Co2Si-type Sr$_{2}$Ge; r2SCAN; isochoric specific heat at 298 K: 0.295 J/(g K)